* low-density amorphous InGaZnO₄ (4.75 g/cm³), O atom (bonded to 2 Ga and 1 Zn; 3.11 Å from the defect) at interstitial H (charge +1; as a hydroxyl; nearest metals Ga at 2.4 Å, Zn at 2.5 Å, Zn at 2.7 Å, Zn at 2.7 Å and Zn at 3.2 Å): LAK on r2SCAN geometries (remark: such values missed their lab check; a learned potential made the glass) quadrupole coupling C_Q of ¹⁷O 4.45 MHz
* perovskite SrHfO3 with 1 Nb for Hf and 1 N for O in 8 formula units, lowest arrangement found, stress-free, space group P1, pseudocubic axes a ≤ b ≤ c, single domain at 0 K and fixed strain: LDA (remark: the same calculation in r2SCAN+rVV10 missed its lab check; the cell is polar, so this may be a frozen ferroelectric's response) mean static permittivity 31.3, static permittivity along a 33.4, static permittivity along b 31.0, static permittivity along c 29.5
* Sb-doped SiGe (F-43m, 3.7×10²⁰ cm⁻³, 1.56% of Ge sites substituted), atomically ordered alloy, neutral dopants on a regular lattice, r2SCAN cell of the dopant-free crystal, SOC off: r2SCAN (remark: the same calculation in HSE06 missed its lab check) calculated change in the band gap on doping (between the host-like band edges) -0.011 eV
* bare copper(111), reaction MoO2Cl2 → MoO2Cl* + Cl* at a full inhibitor layer of 3-hexyne (bound by hexyne → C6H9* + ½ H2; 2.7 per nm²), in-plane cell area 1.48 nm²: r2SCAN+rVV10 reacting Mo-Cl distance at the transition state 3.31 Å, reacting Mo-Cu distance at the transition state 3.63 Å, reacting Cl-Cu distance at the transition state 2.60 Å
* a-Al₂O₃ on a-Si₃N₄, O atom (bonded to 3 Al at 1.77 to 1.93 Å; 1.1 Å into the amorphous Al2O3 from the interface) in a stack: PBEsol ΔSCF on HSE06 geometries (remark: atoms' shifts narrowly missed their lab check; one small model of the interface) core-level O 1s binding-energy shift (relative to the mean line inside the amorphous Al2O3) -0.85 eV, initial-state part of the O 1s shift (relative to the mean line inside the amorphous Al2O3) -0.58 eV, final-state (screening) part of the O 1s shift (relative to the mean line inside the amorphous Al2O3) -0.27 eV
* cadmium telluride (CdTe) (space group F4̄3m, #216), 1/6[112̄](111) slip, glide set, free-electron concentration of 10×10²⁰ cm⁻³: PBEsol on r2SCAN geometries (remark: not checked against measurements) unstable stacking fault energy (relaxed only along the normal) 532 mJ/m², fault energy after the whole slip (relaxed only along the normal) 22.2 mJ/m²
* β-silicon nitride (space group P6₃/m, #176), (Ge_Si + V_Si) complex, lowest-energy configuration for each charge state: r2SCAN (remark: the supercell may bias an open shell's anisotropy; not checked against measurements) slope of the formation energy with tensile biaxial strain in the (001) plane (charge -1, Fermi level at the valence band top) -14 meV/%, slope of the formation energy with tensile strain under uniaxial stress along [100] (charge -1, Fermi level at the valence band top, minimum over orientations) -62 meV/%, slope of the formation energy with tensile strain under uniaxial stress along [100] (charge -1, Fermi level at the valence band top, maximum over orientations) 102 meV/%
* second intermediate in the aqueous cleavage of the Si-O bond of Si(OSiH3)F2-OSiH3 (a cluster model of SiO2) by HO2⁻ (keeping its O-O bond), 3 further explicit waters, etchant at 1 mol/L, associative path; at this point: adduct: B3LYP-D4/C-PCM Si-O distance (bond to the leaving group) 1.737 Å
* 4H-SiC(0001), with one H on each top Si atom, etch step (*C)2SiH2 + H(g) → (*C)SiH3 + *C• (H• breaking the Si-C back bond, from the Si side; once the site has reacted with 1 H2), 0.98 nm² cell: HSE06-D3(BJ)//r2SCAN+rVV10 (remark: on the hexagonally stacked one of this polytype's two terraces) calculated gap of the thin slab with its surface states (before the step) 3.40 eV, highest occupied level of the slab (before the step, relative to vacuum) -6.45 eV, lowest unoccupied level of the slab (before the step, relative to vacuum) -3.05 eV
* an isolated pair of neutral Ir and Au atoms, lowest electronic state found, head-on collision, by centre-of-mass energy: scalar-relativistic CCSD(T) (remark: not checked against measurements; lacks spin-orbit coupling, which matters here) distance of closest approach (at 1 eV) 2.010 Å, distance of closest approach (at 100 eV) 1.262 Å
* O at an interstitial site in amorphous In-Ga-Zn oxide (In:Ga:Zn = 4:1:1 at. ratio), at a site where it rests at charge 0 as a peroxide ion, with O bonded to In at 2.32 Å, In at 2.35 Å, Zn at 2.49 Å, and O bonded to In at 2.24 Å, In at 2.27 Å, In at 2.62 Å: r2SCAN (remark: a learned potential made the glass; not checked against measurements, and a related check on crystals missed; a single hole may be bound too weakly; one site in one model; includes a lasting rearrangement of the glass) effective correlation energy U -0.36 eV
* baddeleyite-type hafnium oxide, Mo_Hf defect, μ_tot(q = +1) = 1 μB, μ_tot(q = 0) = 2 μB: HSE06 (remark: such values missed their lab check) emission width at 0 K (electron capture at charge +1) 0.57 eV
* cubic BAs (space group F-43m), O on As's site, in the growth that favours it most, with chemical potentials relative to the elements of -4.07 eV for O and 0 eV for As: r2SCAN with HSE06 band edges (remark: the defect may not keep this charge in a larger cell; not checked against measurements) formation energy with Fermi level at valence band top (charge -2) 8.70 eV
* clean (110) surface of tungsten, surface W atom (bonded to H and 10 W, and to C of the adsorbate; level with the adsorbate-free surface's top heavy atom; one of 3 alike) beside reacted GaMe3 (split into CH3Ga (on W) and 2 × CH3 (on W)), θ = 0.88 nm⁻²: r2SCAN on r2SCAN+rVV10 geometries (remark: other products may be lower) Bader charge of W (ground state) 0.12 e, Bader charge of W (with the core hole, counting its charge) -0.45 e
* silicon (Si), Ti_Si defect, charge -1, spin 1/2, about D2d symmetry, nucleus: Si with 3 Si at 2.33 to 2.34 Å and 1 Ti at 2.50 Å, 2.5 Å from the atom with the most spin, mean of 4 alike: r2SCAN on HSE06 geometries (remark: sensitive to the k-mesh) net spin on the atom (in its Voronoi cell) 0.012 electrons
* hydroxylated α-Al₂O₃(0001) surface with 15.3 bridging OH groups per nm², Al atom (in CH3Al; bonded to C, and to 3 O of the surface) of the adsorbed product of the step O-H* + O-AlMe2* → (O)2AlMe* + CH4 (earlier: AlMe3 monomer binds at O-H and loses Me as CH4), θ = 0.73 nm⁻²: HSE06 ΔSCF on r2SCAN+rVV10 geometries (remark: not checked against measurements; the product may have lower forms) core-level Al 2p3/2 binding-energy shift (relative to Al bonded to 3 C in gaseous AlMe3) -1.98 eV